HfTaAlC (space group No. 187) by r2SCAN+rVV10 → ΔH_f -0.7 eV per atom